First-principles data

Within hybrid DFT (HSE06), a V_N–F pair near the HfO$_{2}$/GaN(0001) heterointerface (d = 1.5 Å into GaN, interface 1: Ga-polar GaN(0001)/HfO$_{2}$) (remark: one site in one model; the defect moves or rebonds away from this site; includes a wider rearrangement of the stack; not checked against measurements) is found to have a F binding energy (positive if bound) relative to interstitial F 5.1 Å into GaN, Fermi level at the GaN VBM of 3.45 eV and a fluorine binding energy (> 0 if bound) relative to the interstitial 5.1 Å within GaN, E$_{F}$ at mid-gap of GaN of 3.45 eV.